amorphous mixed oxide of indium, gallium and zinc in the atomic proportions 1:4:1, O atom (of a hydroxyl; neighbours Ga at 1.87 Å (which has 4 O), Ga at 2.15 Å (5 O), In at 2.34 Å (6 O); H at 0.995 Å; 1.0 Å from the defect) at interstitial H (charge +1; as a hydroxyl; nearest metals Ga at 2.2 Å, Zn at 2.4 Å, Ga at 2.7 Å, In at 2.8 Å and In at 2.9 Å), 1 eV broadening, energies calibrated against the measured ZnO peak | LAK with a full core hole on r2SCAN geometries (remark: not checked against measurements; a learned potential made the glass) | peak cross-section of the O K-edge absorption (1st of 3 peaks) 1.22 Mb | peak cross-section of the O K-edge absorption (2nd of 3 peaks) 0.87 Mb | peak cross-section of the O K-edge absorption (3rd of 3 peaks) 0.50 Mb
amorphous In-Zn-O with In:Zn = 2:1, O atom (bonded to 1 In and 3 Zn; 3.53 Å from the defect) at an O vacancy (charge +2; the missing O was bonded to 2 In and 1 Zn; nearest metals In at 2.4 Å, Zn at 2.6 Å, In at 2.8 Å, In at 3.0 Å and In at 3.1 Å) | LAK on r2SCAN geometries (remark: such values missed their lab check; a learned potential made the glass) | quadrupole coupling C_Q of ¹⁷O -1.28 MHz
ZrS₂ (zirconium(IV) sulfide) (space group P3̄m1, No. 164), 1T phase, slip plane (0001), shear direction [21̄1̄0], remaining stresses relaxed to zero | r2SCAN+rVV10 (remark: the indices depend on the axes' setting, which may be turned 180° about c from the usual one) | strain energy (at 1.4% shear strain) 0.1 meV/atom | strain energy (at 3.5% shear strain) 0.8 meV/atom | strain energy (at 5.2% shear strain) 1.8 meV/atom | strain energy (at 6.1% shear strain) 2.3 meV/atom | strain energy (at 7% shear strain) 2.9 meV/atom | strain energy (at 8.7% shear strain) 4.1 meV/atom
uncovered Ta(110) surface, reaction MoF6 → MoF5* + F* (dissociative adsorption), 1.23 nm² simulation cell | rev-vdW-DF2//r2SCAN+rVV10 (remark: not checked against measurements; other bonds change too; the path was followed in a higher electronic state) | reaction energy (from the separated reactants to the product) -3.09 eV